Simulation summary

chalcopyrite silver gallium diselenide, Sb incorporated on the Se sublattice (Sb<sub>Se</sub>), 6.25% Sb doping by PBEsol (remark: doubtful) -> total spin magnetic moment of the cell 0.918 Bohr magnetons
GeSi<sub>2</sub>N<sub>4</sub> in Pm, monoclinic, neutral vacancy on the N sublattice (V<sub>N</sub>) (site 3 of 8), 28 atoms per supercell by LDA (remark: doubtful) -> total spin magnetic moment of the cell 0.497 Bohr magnetons, maximum local spin moment 0.171 Bohr magnetons
TaNbO<sub>5</sub> in Pm, monoclinic, neutral Nb interstitial (Nb<sub>i</sub>), biaxially strained by +1% in the (001) plane (ordered-cell indices), supercell of 28 atoms by PBE (remark: doubtful) -> total spin magnetic moment of the cell 0.305 Bohr magnetons, maximum local spin moment 0.086 Bohr magnetons
sodium rhenate(VII) in C2/c, monoclinic, neutral vacancy on the Na sublattice (V<sub>Na</sub>), 24 atoms per supercell by r2SCAN -> total spin magnetic moment of the cell 0.998 Bohr magnetons, maximum local spin moment 0.073 Bohr magnetons
ordered In<sub>2</sub>S<sub>2.5</sub>Se<sub>0.5</sub> in C2, monoclinic, Cd incorporated on the In sublattice (Cd<sub>In</sub>) (site 2 of 2), 1/16 substitution by LDA (remark: doubtful) -> total spin magnetic moment of the cell 0.071 Bohr magnetons, maximum local spin moment 0.009 Bohr magnetons
chalcopyrite copper gallium ditelluride, Co incorporated on the Cu sublattice (Co<sub>Cu</sub>), +1.6% (001) epitaxial strain, dopant fraction 1/8 by PBE -> total spin magnetic moment of the cell 2.074 Bohr magnetons, maximum local spin moment 1.652 Bohr magnetons
rhombohedral barium titanium oxide, Fe incorporated on the Ti sublattice (Fe<sub>Ti</sub>), 1/7 substitution by AM05 -> total spin magnetic moment of the cell 4 Bohr magnetons, maximum local spin moment 3.118 Bohr magnetons
magnesium monosulfide in P6<sub>3</sub>mc, hexagonal, neutral vacancy on the Mg sublattice (V<sub>Mg</sub>) (site 1 of 4), 48 atoms per supercell by PBEsol -> total spin magnetic moment of the cell 2 Bohr magnetons, maximum local spin moment 0.312 Bohr magnetons
calcium difluoride in I4/mmm, tetragonal, neutral vacancy on the Ca sublattice (V<sub>Ca</sub>), 24-atom supercell at +1% (001) epitaxial strain by PBE+D4 -> total spin magnetic moment of the cell 2 Bohr magnetons, maximum local spin moment 0.187 Bohr magnetons
MgCdSnSiO6 in R3, Au substituting for Mg, 1 in 4 by LDA -> total spin magnetic moment of the cell 0.999 Bohr magnetons, maximum local spin moment 0.490 Bohr magnetons
Ba<sub>2</sub>H<sub>3</sub>NO<sub>6</sub> in P-62m, hexagonal, K incorporated on the Ba sublattice (K<sub>Ba</sub>), 1/4 substitution by LDA -> total spin magnetic moment of the cell 1 Bohr magnetons, maximum local spin moment 0.055 Bohr magnetons
germanium oxide in C2, monoclinic, Sb incorporated on the Ge sublattice (Sb<sub>Ge</sub>) (site 2 of 3), 1/8 substitution by PBE -> total spin magnetic moment of the cell 1 Bohr magnetons, maximum local spin moment 0.211 Bohr magnetons
hübnerite (manganese tungsten oxide), Mo incorporated on the W sublattice (Mo<sub>W</sub>), 1/4 substitution by LAK -> total spin magnetic moment of the cell 20 Bohr magnetons, maximum local spin moment 4.410 Bohr magnetons
ordered In<sub>0.5</sub>Al<sub>0.5</sub>B<sub>2</sub>N<sub>3</sub> in Cm, monoclinic, neutral vacancy on the B sublattice (V<sub>B</sub>) (site 4 of 4), 36 atoms per supercell by PBEsol -> total spin magnetic moment of the cell 0.957 Bohr magnetons, maximum local spin moment 0.263 Bohr magnetons
Al<sub>5</sub>GaAs<sub>2</sub>Sb<sub>4</sub> in C2, monoclinic, neutral vacancy on the Sb sublattice (V<sub>Sb</sub>) (next to 3 Al and 1 Ga), 36 atoms per supercell by LDA (remark: doubtful) -> total spin magnetic moment of the cell 0.496 Bohr magnetons, maximum local spin moment 0.040 Bohr magnetons
magnesium germanium nitride in P3m1, trigonal, Al incorporated on the Ge sublattice (Al<sub>Ge</sub>), 1/9 substitution by PBE -> total spin magnetic moment of the cell 0.945 Bohr magnetons, maximum local spin moment 0.115 Bohr magnetons
Ga<sub>5</sub>AlN<sub>6</sub> in P31m, trigonal, C incorporated on the N sublattice (C<sub>N</sub>) (site 1 of 3), 5.56% C doping by LDA (remark: doubtful: the moment doesn't fit the electron count, so bands are partly filled on this k-mesh) -> total spin magnetic moment of the cell 0.792 Bohr magnetons, maximum local spin moment 0.105 Bohr magnetons
ordered Ge<sub>0.25</sub>Si<sub>0.75</sub>O<sub>2</sub> in Cmmm, orthorhombic, neutral vacancy on the Si sublattice (V<sub>Si</sub>) (site 2 of 2), 24 atoms per supercell by revPBE+D3(BJ) (remark: doubtful: the moment doesn't fit the electron count, so bands are partly filled on this k-mesh) -> total spin magnetic moment of the cell 3.095 Bohr magnetons, maximum local spin moment 0.496 Bohr magnetons
ferroelectric LiTaO3 in R3c, neutral Li vacancy, 40-atom cell by PBEsol -> total spin magnetic moment of the cell 1 Bohr magnetons, maximum local spin moment 0.112 Bohr magnetons
α-titanous chloride, neutral vacancy on the Ti sublattice (V<sub>Ti</sub>), 32 atoms per supercell by PBE+D3(BJ) -> total spin magnetic moment of the cell 4 Bohr magnetons, maximum local spin moment 0.817 Bohr magnetons
alpha-trisilicon tetranitride, B incorporated on the Si sublattice (B<sub>Si</sub>) (site 2 of 2), 1/12 substitution by PBEsol (remark: doubtful) -> total spin magnetic moment of the cell 0.449 Bohr magnetons, maximum local spin moment 0.034 Bohr magnetons
w-BN in P63mc, neutral N vacancy, 36-atom cell by PBEsol -> total spin magnetic moment of the cell 0.969 Bohr magnetons, maximum local spin moment 0.154 Bohr magnetons
SnGe2Si3N8 in Pm, Al substituting for Si (site 1 of 3), 1 in 6 by PBE (remark: doubtful: the moment doesn't fit the electron count, so bands are partly filled on this k-mesh) -> total spin magnetic moment of the cell 0.759 Bohr magnetons, maximum local spin moment 0.145 Bohr magnetons
m-zirconium oxide, N incorporated on the O sublattice (N<sub>O</sub>) (4-fold site), 12.5% N doping by PBE -> total spin magnetic moment of the cell 1 Bohr magnetons, maximum local spin moment 0.459 Bohr magnetons
Zn<sub>2</sub>HfO<sub>4</sub> in Fd-3m, cubic, Y incorporated on the Hf sublattice (Y<sub>Hf</sub>), 1/4 substitution by PW91 (remark: doubtful: the moment doesn't fit the electron count, so bands are partly filled on this k-mesh) -> total spin magnetic moment of the cell 0.776 Bohr magnetons, maximum local spin moment 0.055 Bohr magnetons
ordered AlSe<sub>0.75</sub>S<sub>0.25</sub> in Cm, monoclinic, neutral Al-on-S antisite defect (Al<sub>S</sub>), 32 atoms per supercell by LAK -> total spin magnetic moment of the cell 1 Bohr magnetons, maximum local spin moment 0.084 Bohr magnetons
InSc2AlN4 in P-4m2, neutral N vacancy (next to 2 In and 2 Sc), 32-atom cell by PBEsol (remark: doubtful) -> total spin magnetic moment of the cell 0.498 Bohr magnetons, maximum local spin moment 0.067 Bohr magnetons
CuCrS2 in R3m, neutral S vacancy (6-fold site), 28-atom cell by revPBE -> total spin magnetic moment of the cell 21 Bohr magnetons, maximum local spin moment 2.976 Bohr magnetons
Zr<sub>2</sub>PdNiSn<sub>2</sub> in R3m, rhombohedral, neutral Pd-on-Zr antisite defect (Pd<sub>Zr</sub>) (10-fold site), 24 atoms per supercell by LDA -> total spin magnetic moment of the cell 0.004 Bohr magnetons, maximum local spin moment 0.001 Bohr magnetons
ordered BaZr<sub>0.5</sub>Ti<sub>0.5</sub>O<sub>3</sub> in P4mm, tetragonal, La incorporated on the Zr sublattice (La<sub>Zr</sub>), 1/4 substitution by PBE (remark: doubtful: the moment doesn't fit the electron count, so bands are partly filled on this k-mesh) -> total spin magnetic moment of the cell 0.783 Bohr magnetons, maximum local spin moment 0.066 Bohr magnetons
zinc-blende magnesium selenide in F-43m, cubic, P incorporated on the Se sublattice (P<sub>Se</sub>), 1/16 substitution by PBEsol -> total spin magnetic moment of the cell 0.997 Bohr magnetons, maximum local spin moment 0.240 Bohr magnetons
HfPtSSe3 in Pm, neutral Hf vacancy, 24-atom cell by PBE+D3(BJ) (remark: doubtful: the moment doesn't fit the electron count, so bands are partly filled on this k-mesh) -> total spin magnetic moment of the cell 1.09 Bohr magnetons, maximum local spin moment 0.217 Bohr magnetons